Computed values

r2SCAN-D4//ωB97X-D3(BJ) run on gas-phase ion-pair formation e⁻ + Mo(O)EtCl → MoOCl⁻ + C2H5⁺ + e⁻ (remark: not checked against measurements; a ground state's spin is unsure) finished: minimum energy thermochemically required for the reaction at 0 K = 9.43 eV
ωB97M-V//ωB97X-D3(BJ) run on the gas-phase dissociative ionization e⁻ + HOCH2CH2OH → CH2OH⁺ + CH2OH + 2 e⁻, parent molecule: ethylene glycol finished: minimum energy thermochemically required for the reaction at 0 K = 11.04 eV
ωB97M-V//ωB97X-D3(BJ) run on dissociative electron capture by gaseous CHFI2 to give CFI2 + H⁻ (remark: not checked against measurements) finished: minimum energy thermochemically required for the reaction at 0 K = 3.26 eV
r2SCAN-D4//ωB97X-D3(BJ) run on the gas-phase dissociative ionization e⁻ + LaCl2(NMe2) → LaCl(NMe2)⁺ + Cl + 2 e⁻ (remark: not checked against measurements) finished: minimum energy thermochemically required for the reaction at 0 K = 10.45 eV
B2GP-PLYP-D3(BJ)//ωB97X-D3(BJ) run on gas-phase dissociative ionization e⁻ + Ga(iPr)3 → Ga(iPr)2 + iPr⁺ + 2 e⁻ (remark: not checked against measurements) finished: minimum energy thermochemically required for the reaction at 0 K = 10.09 eV
r2SCAN-D4//ωB97X-D3(BJ) run on neutral loss of CO on electron ionization of gaseous Co(SiH3)(CO)4 (products: Co(SiH3)(CO)3⁺ + CO + 2 e⁻) (remark: not checked against measurements; the double hybrid and the other functionals disagree) finished: minimum energy thermochemically required for the reaction at 0 K = 9.73 eV
PBE0-D3(BJ)//ωB97X-D3(BJ) run on gas-phase electron-impact dissociative ionization SnH3I + e⁻ → I⁺ + SnH3 + 2e⁻ (remark: not checked against measurements) finished: minimum energy thermochemically required for the reaction at 0 K = 13.14 eV
CCSD(T)//ωB97X-D3(BJ) run on gas-phase dissociative ionization e⁻ + In(acac) → In⁺ + acac + 2 e⁻, acac: acetylacetonato (remark: not checked against measurements) finished: minimum energy thermochemically required for the reaction at 0 K = 9.64 eV
r2SCAN-D4//ωB97X-D3(BJ) run on dissociative attachment of a free electron to BH2(PH3) (gas phase, products BH(PH3)⁻ and H) (remark: not checked against measurements) finished: minimum energy thermochemically required for the reaction at 0 K = 3.65 eV
CCSD(T)//ωB97X-D3(BJ) run on CoBr2⁺ + Br + 2e⁻ channel in electron ionization of gaseous CoBr3 (remark: not checked against measurements; some of this molecule's thresholds have a large triples correction; a ground state's spin is unsure) finished: minimum energy thermochemically required for the reaction at 0 K = 11.53 eV
ωB97M-V//ωB97X-D3(BJ) run on the gas-phase dissociative ionization e⁻ + TiCl(OMe) → TiCl + OCH3⁺ (rearranged) + 2 e⁻ (remark: not checked against measurements) finished: minimum energy thermochemically required for the reaction at 0 K = 11.92 eV
PBE0-D3(BJ)//ωB97X-D3(BJ) run on the gas-phase dissociative electron attachment e⁻ + RuI2(CO)2 → RuI(CO)2⁻ + I (remark: not checked against measurements) finished: minimum energy thermochemically required for the reaction at 0 K = -0.53 eV
ωB97M-V//ωB97X-D3(BJ) run on gas-phase dissociative electron attachment e⁻ + InMe2(SMe) → InMe2 + SMe⁻ (remark: not checked against measurements) finished: minimum energy thermochemically required for the reaction at 0 K = 1.34 eV
r2SCAN-D4//ωB97X-D3(BJ) run on the gas-phase dissociative ionization e⁻ + P(tBu) → P + tBu⁺ + 2 e⁻ (remark: not checked against measurements) finished: minimum energy thermochemically required for the reaction at 0 K = 9.04 eV
PBE0-D3(BJ)//ωB97X-D3(BJ) run on the gas-phase dissociative electron attachment e⁻ + Al(SH)3 → Al(SH)2 + SH⁻ (remark: not checked against measurements) finished: minimum energy thermochemically required for the reaction at 0 K = 1.65 eV
r2SCAN-D4//ωB97X-D3(BJ) run on gas-phase electron-impact dissociative ionization Nb(SiH3)Cl4 + e⁻ → Cl⁺ + Nb(SiH3)Cl3 + 2e⁻ (remark: not checked against measurements) finished: minimum energy thermochemically required for the reaction at 0 K = 16.52 eV